Computed values

Formula & Space group & Case & Method & Result \\
\hline
ordered W₀.₅Mo₀.₅O₃ & - & 2D form, +2% in-plane biaxial strain & r2SCAN meta-GGA & mean distance to the nearest neighbour 1.779 Å; height between the outermost atoms 6.215 Å; shortest distance from O to its first shell of neighbours 1.669 Å; longest distance from O to its first shell of neighbours 2.112 Å \\
CsUZrTe5 & Pmma & - & TM & density of states within about 0.4 eV of the Fermi level 0.578 states/eV per atom; spin polarisation near the Fermi level 51.37 %; largest spin moment on one atom 2.013 μB \\
palladium vanadium sulfide (PdV₂S₆) & No. 12 & - & rev-vdW-DF2 & volume 17.0 Å³ per atom \\
Sn₇S₂Se₂Te₃ & No. 166 & (0001) plane strained biaxially by -1.2% & SG4 & energy relative to the unstrained cell 1.797 meV/atom; mean in-plane stress, positive in tension -0.806 GPa \\
intermetallic Co₄Ag₃ & No. 166 & -1.5% uniaxial deformation along [11-20] & r2SCAN meta-GGA & lattice constant c 46.42 Å; density 9.742 g/cm³; mean distance to the nearest neighbour 2.495 Å; shortest distance from Ag to its first shell of neighbours 2.639 Å; longest distance from Ag to its first shell of neighbours 2.977 Å; mean transverse strain 0.494 % \\
calcium iridium gallium oxide (Ca₂IrGaO₆) & No. 12 & (010) plane strained biaxially by +1.5% & r2SCAN meta-GGA & density of states within about 0.2 eV of the Fermi level 0.376 states/eV per atom; spin polarisation near the Fermi level -97.09 %; largest spin moment on one atom 1.115 μB; energy relative to the unstrained cell 4.751 meV/atom; mean in-plane stress, positive in tension 4.668 GPa \\
SbRhF₆ & No. 148 & - & DFT (PBEsol) & mean electron mass 0.84 electron masses \\
zirconium palladium oxide (ZrPd₂O₆) & No. 162 & - & r2SCAN meta-GGA & volume 11.3 Å³ per atom \\
Sr₂CuFeO₃Se & No. 129 & - & DFT-LDA & net moment 0.54 μB per atom \\
indium gallium arsenide (InGa₆As₇) & No. 160 & (0001) plane strained biaxially by -1.6% & evGW0@r2SCAN & calculated smallest direct gap 1.211 eV \\
gold aluminum iron oxide (Au₂AlFeO₄) & No. 166 & - & HSE06 hybrid DFT & largest spin moment on one atom 4.148 μB \\
AuNi4In & Cmmm & - & r2SCAN meta-GGA & energy of formation 0.03 eV per atom \\